When the neutral Vac(Nb) defect in NbS3TeW in Pm, No. 6 (36-atom host supercell) is calculated with rVV10, the electronic DOS in a window of about ±0.4 eV centered on the Fermi energy is 0.513 states/eV per atom.

We ran LDA on AlCu2Ga2NiSc2Zr in Amm2, No. 38 and found that its electronic DOS in a window of about ±0.4 eV centered on the Fermi energy is 0.700 states/eV per atom.